{"compound": "In2GaBP4", "space_group": "#6", "system": "V_P^0 defect (site 4 of 4), 32-site supercell, all Δμ = 0 relative to the elemental phases", "method": "r2SCAN meta-GGA", "energy of formation [eV]": 1.68}
{"compound": "MnPt12In3", "space_group": "#123", "system": "Mn_In^0 defect (site 2 of 2), 32-site supercell, all Δμ = 0 relative to the elemental phases", "method": "SOGGA", "remark": "doubtful: it includes the strain energy of another functional's geometry", "energy of formation [eV]": 0.52}
{"compound": "MgZnGa4O8", "space_group": "#160", "system": "Ga_Mg^0 defect, 56-site supercell, all Δμ = 0 relative to the elemental phases", "method": "PET-OMat-S (machine-learned potential)", "energy of formation [eV]": 2.24}
{"compound": "In2Ga2PAs3", "space_group": "#156", "system": "V_In^0 defect (next to 4 As), 32-site supercell, all Δμ = 0 relative to the elemental phases", "method": "PET-OMAD-S (machine-learned potential)", "energy of formation [eV]": 2.72}
{"compound": "IrPt3Sb8", "space_group": "R-3", "system": "neutral He interstitial, 24-atom cell, from the pure elements", "method": "r2SCAN meta-GGA", "energy of formation [eV]": 2.06}
{"compound": "Cs2TaF2Br4", "space_group": "#12", "system": "Ta_i^0 defect, 36-site supercell, all Δμ = 0 relative to the elemental phases", "method": "vdW-DF2", "remark": "doubtful: it includes the strain energy of another functional's geometry", "energy of formation [eV]": 2.75}
{"compound": "In9Ga2Sn", "space_group": "#47", "system": "V_In^0 defect (site 6 of 6), 24-site supercell, all Δμ = 0 relative to the elemental phases", "method": "HSE06 hybrid DFT", "remark": "doubtful: it includes the strain energy of another functional's geometry", "energy of formation [eV]": 0.22}
{"compound": "boron nitride (BN)", "space_group": "#216", "system": "N_i^0 defect, supercell of 54 atoms, under boron-rich conditions", "method": "DFT (PBEsol)", "energy of formation [eV]": 12.02}
{"compound": "Ba2YZrO6", "space_group": "#12", "system": "Zr_Ba^0 defect, 30-site supercell, all Δμ = 0 relative to the elemental phases", "method": "r2SCAN meta-GGA", "energy of formation [eV]": -4.72}
{"compound": "ThRu4P12", "space_group": "Im-3", "system": "neutral P vacancy, 34-atom cell, from the pure elements", "method": "HSE06 hybrid DFT", "remark": "doubtful: it includes the strain energy of another functional's geometry", "energy of formation [eV]": 4.08}
{"compound": "Ba2H3I", "space_group": "#164", "system": "V_Ba^0 defect, 24-site supercell, all Δμ = 0 relative to the elemental phases", "method": "optB88-vdW", "energy of formation [eV]": 4.34}
{"compound": "Ti3Mo2Al", "space_group": "#123", "system": "N_i^0 defect, 24-site supercell, all Δμ = 0 relative to the elemental phases", "method": "PET-MAD-S 1.6 (machine-learned potential)", "energy of formation [eV]": -1.78}
{"compound": "MgCdSSe", "space_group": "P3m1", "system": "neutral Cd vacancy (site 1 of 3), 48-atom cell, from the pure elements", "method": "AM05", "remark": "doubtful: it includes the strain energy of another functional's geometry", "energy of formation [eV]": 3.34}
{"compound": "Mo4SSe5Te2", "space_group": "P1", "system": "neutral Se vacancy (site 3 of 5), 24-atom cell, from the pure elements", "method": "rVV10", "remark": "doubtful: it relaxed to a cell whose proportions differ from the given one's by over 8%", "energy of formation [eV]": 2.99}
{"compound": "Y4As3Te", "space_group": "Pmmm", "system": "neutral Te vacancy, 32-atom cell, from the pure elements", "method": "PET-OMat-S (machine-learned potential)", "energy of formation [eV]": 3.26}
{"compound": "ordered Sn0.25Ge0.125Si0.625", "space_group": "#35", "system": "Sn_Ge^0 defect, 32-site supercell, all Δμ = 0 relative to the elemental phases", "method": "r2SCAN meta-GGA", "energy of formation [eV]": 0.38}
{"compound": "In6GaSb7", "space_group": "#1", "system": "V_In^0 defect (site 4 of 6), 28-site supercell, all Δμ = 0 relative to the elemental phases", "method": "DFT (PBEsol)", "energy of formation [eV]": 2.20}
{"compound": "Ti3CuAl2", "space_group": "#10", "system": "Al_Cu^0 defect, 24-site supercell, all Δμ = 0 relative to the elemental phases", "method": "DFT-LDA", "remark": "doubtful: it includes the strain energy of another functional's geometry", "energy of formation [eV]": -0.87}
{"compound": "Mn4AuSiC2", "space_group": "#187", "system": "Si_Au^0 defect, 32-site supercell, all Δμ = 0 relative to the elemental phases", "method": "r2SCAN meta-GGA", "energy of formation [eV]": 0.44}
{"compound": "YSc3C2S2", "space_group": "#156", "system": "C_S^0 defect (next to 3 Sc and 3 Y), 32-site supercell, all Δμ = 0 relative to the elemental phases", "method": "DFT-LDA", "remark": "doubtful: it includes the strain energy of another functional's geometry", "energy of formation [eV]": 7.02}
{"compound": "Ga7AlN6P2", "space_group": "P3m1", "system": "neutral Al interstitial, 48-atom cell, from the pure elements", "method": "PET-OMAD-S (machine-learned potential)", "energy of formation [eV]": 0.97}
{"compound": "ordered Zr0.5Ti0.5N", "space_group": "#141", "system": "Zr_Ti^0 defect, 32-site supercell, all Δμ = 0 relative to the elemental phases", "method": "MS-B86bl", "remark": "doubtful: it includes the strain energy of another functional's geometry", "energy of formation [eV]": -0.05}
{"compound": "TiTaMo2", "space_group": "#123", "system": "V_Ta^0 defect, 32-site supercell, all Δμ = 0 relative to the elemental phases", "method": "r2SCAN+SOC", "energy of formation [eV]": 3.68}
{"compound": "In6GaN7", "space_group": "R-3", "system": "neutral H interstitial, 28-atom cell, from the pure elements", "method": "r2SCAN+D4+SOC", "remark": "doubtful: it includes the strain energy of another functional's geometry", "energy of formation [eV]": 1.17}